Q: What does HSE06 ΔSCF on r2SCAN geometries give for Mg on Hf's site next to interstitial Cu in monoclinic HfO2 in P21/c (charge -1, atom: O with 2 Hf at 2.02 to 2.11 Å, 1 Mg at 2.10 Å and 1 Cu at 2.16 Å, 2.1 Å from the defect) (remark: such values missed their lab check)?
A: The O 1s core-level shift relative to the same site in the perfect crystal is -0.53 eV and the O 1s core-level shift with respect to the site-averaged pristine bulk value is -0.79 eV.

Q: What does transition-state theory on HSE06-D3(BJ)//r2SCAN+rVV10 with a ωB97M-V cluster correction give for the reaction O-Ta(NMe2)4* + H2O2 → O-Ta(NMe2)3(OOH)* + HNMe2 (co-reactant's ligand exchange; following O-H* + Ta(NMe2)5 → O-Ta(NMe2)4* + HNMe2; the grafted Ta is bonded to one O of the surface) on α-cristobalite SiO2(101) with 4.9 single silanols per nm² (1.63 nm² cell) (remark: r2SCAN+rVV10 missed its lab check on barriers; a lower path may exist)?
A: The log10 reaction rate (s⁻¹ per free site, from the gas, 1 Torr, 100 °C) is 5.0, the log10 reaction rate (s⁻¹ per free site, from the gas, 1 Torr, 200 °C) is 4.2, the log10 reaction rate (s⁻¹ per free site, from the gas, 1 Torr, 300 °C) is 3.7, the log10 reaction rate (s⁻¹ per free site, from the gas, 1 Torr, 400 °C) is 3.4, the log10 of the rate constant (s⁻¹) for reaction from the adsorbed state at 100 °C is 7.9 and the log10 of the rate constant (s⁻¹) for reaction from the adsorbed state at 200 °C is 8.9.